Relaxed structures from a DFT study of the aqueous equilibrium [V(H2O)6]³⁺ + C5H7O2⁻ ⇌ [V(C5H7O2)(H2O)4]²⁺ + 2 H2O; ligand, in any protonation state: acetylacetonate

They can include metastable forms and fragments. Learned potentials proposed many of the starting structures.

A dissolved species (5 C, 15 H, 6 O and 1 V atoms, charge +2, triplet), relaxed in B3LYP-D4 in a continuum of water:
27
pbc="F F F"
V -0.863 -0.659 0.702
C 3.092 0.841 0.719
C 1.707 0.607 0.204
O 0.869 0.109 1.051
C 1.348 0.95 -1.108
C 0.035 0.874 -1.6
C -0.318 1.395 -2.957
O -0.945 0.393 -0.909
H 3.746 1.282 -0.043
H 3.514 -0.118 1.061
H 3.043 1.504 1.598
H 2.109 1.392 -1.749
H -0.774 0.583 -3.547
H 0.557 1.792 -3.486
H -1.079 2.185 -2.852
O -0.026 -2.248 -0.304
O -0.752 -1.782 2.438
O -2.732 -1.461 0.33
O -1.839 0.778 1.839
H 0.112 -2.084 2.766
H -1.281 1.349 2.394
H -0.161 -2.297 -1.266
H -3.5 -1.189 0.86
H 0.915 -2.44 -0.147
H -2.456 1.369 1.374
H -3.043 -1.59 -0.582
H -1.281 -1.534 3.215

A dissolved species (5 C, 17 H, 7 O and 1 V atoms, charge +2, triplet), relaxed in B3LYP-D4 in a continuum of water:
30
pbc="F F F"
V 1.125 -0.103 0.223
C -1.975 2.758 -0.635
C -1.391 1.398 -0.402
O -0.158 1.376 -0.035
C -2.166 0.24 -0.554
C -1.685 -1.035 -0.229
C -2.578 -2.237 -0.281
O -0.477 -1.255 0.153
H -1.383 3.278 -1.407
H -3.025 2.707 -0.946
H -1.892 3.35 0.291
H -3.207 0.345 -0.855
H -3.592 -1.983 -0.613
H -2.14 -2.984 -0.963
H -2.621 -2.698 0.719
O 1.776 -2.093 0.833
O 0.92 0.053 2.311
O 3.22 -0.387 -0.272
O 2.233 1.735 0.594
O 1.112 -0.17 -1.896
H 2.462 -2.147 1.518
H 1.021 -2.614 1.154
H 0.377 -0.636 2.73
H 0.576 0.901 2.638
H 3.436 -1.228 -0.709
H 3.608 0.311 -0.825
H 2.916 1.715 1.285
H 1.627 2.458 0.825
H 0.24 -0.193 -2.325
H 1.639 -0.863 -2.326

A dissolved species (5 C, 15 H, 6 O and 1 V atoms, charge +2, triplet), relaxed in B3LYP-D4 in a continuum of water:
27
pbc="F F F"
V -1.181 0.328 0.405
C 1.204 -0.231 -3.044
C 0.884 -0.154 -1.585
O -0.263 0.361 -1.288
C 1.801 -0.581 -0.612
C 1.609 -0.405 0.767
C 2.685 -0.743 1.75
O 0.524 0.086 1.267
H 1.153 0.781 -3.477
H 2.196 -0.662 -3.225
H 0.436 -0.839 -3.549
H 2.756 -0.978 -0.95
H 2.945 0.162 2.323
H 3.581 -1.141 1.26
H 2.295 -1.481 2.47
O -1.11 2.389 0.641
O -2.993 0.621 -0.549
O -1.475 -1.705 0.271
O -2.176 0.28 2.22
H -0.382 2.747 1.179
H -1.143 2.933 -0.166
H -3.112 0.329 -1.468
H -3.473 1.46 -0.45
H -1.443 -2.113 -0.611
H -0.954 -2.278 0.86
H -1.844 -0.269 2.95
H -2.519 1.101 2.61

A dissolved species (5 C, 15 H, 6 O and 1 V atoms, charge +2, triplet), relaxed in B3LYP-D4 in a continuum of water:
27
pbc="F F F"
V 0.422 0.294 -1.167
C -2.403 -1.999 0.994
C -1.311 -1.001 0.777
O -1.084 -0.672 -0.452
C -0.615 -0.436 1.857
C 0.318 0.604 1.722
C 0.917 1.273 2.917
O 0.684 1.07 0.574
H -3.339 -1.608 0.564
H -2.55 -2.223 2.057
H -2.159 -2.926 0.449
H -0.889 -0.75 2.863
H 0.555 0.839 3.857
H 0.674 2.348 2.887
H 2.015 1.188 2.865
O 2.015 1.384 -1.913
O 0.114 -0.549 -3.033
O 1.7 -1.263 -0.74
O -0.755 1.874 -1.815
H 2.931 1.128 -1.71
H 2.005 1.714 -2.827
H -0.283 -1.432 -3.109
H -0.244 -0.011 -3.759
H 2.296 -1.16 0.021
H 1.314 -2.154 -0.669
H -1.717 1.732 -1.822
H -0.611 2.735 -1.386

A dissolved species with 12 outer waters (5 C, 39 H, 18 O and 1 V atoms, charge +2, triplet), relaxed in B3LYP-D4 in a continuum of water:
63
pbc="F F F"
V 1.165 0.417 0.457
C 5.107 1.945 -0.014
C 3.709 1.581 -0.407
O 2.914 1.276 0.557
C 3.304 1.619 -1.753
C 1.981 1.44 -2.178
C 1.6 1.652 -3.61
O 1.017 1.131 -1.373
H 5.732 2.187 -0.883
H 5.555 1.107 0.545
H 5.075 2.809 0.669
H 4.044 1.901 -2.5
H 1.059 0.766 -3.978
H 2.474 1.847 -4.243
H 0.906 2.506 -3.676
O 2.04 -1.278 -0.327
O 1.385 -0.302 2.364
O -0.649 -0.481 0.359
O 0.296 2.107 1.258
H 1.706 -1.235 2.422
H 0.796 2.932 1.006
H 1.472 -1.774 -0.985
H -1.383 -0.199 0.987
H 2.297 -1.94 0.356
H -0.649 2.279 1.001
H -1.078 -0.669 -0.531
H 0.593 -0.214 2.976
O 2.112 -2.87 1.894
H 2.624 -3.578 2.313
H 1.237 -3.249 1.637
O -0.391 -3.26 0.826
H -0.472 -2.281 0.792
H -0.189 -3.485 -0.101
O -1.756 -0.966 -1.981
H -1.828 -0.025 -2.253
H -2.686 -1.291 -1.848
O 0.415 -2.633 -1.943
H -0.368 -2.062 -2.122
H 0.738 -2.928 -2.808
O -2.262 2.544 0.451
H -2.141 2.361 -0.514
H -2.612 3.445 0.517
O -1.577 1.778 -2.076
H -0.622 1.631 -1.879
H -1.599 2.382 -2.834
O -0.746 -0.089 3.905
H -0.713 0.676 4.499
H -1.485 0.095 3.277
O -4.296 -1.77 -1.521
H -4.388 -1.768 -0.536
H -4.489 -2.68 -1.793
O -4.359 -1.69 1.224
H -3.871 -2.523 1.468
H -5.229 -1.756 1.647
O 1.7 4.256 0.479
H 2.065 4.056 -0.399
H 1.17 5.058 0.347
O -2.917 -3.925 1.7
H -1.996 -3.737 1.392
H -2.827 -4.171 2.633
O -2.607 0.272 1.935
H -3.343 -0.349 1.708
H -2.76 1.123 1.467
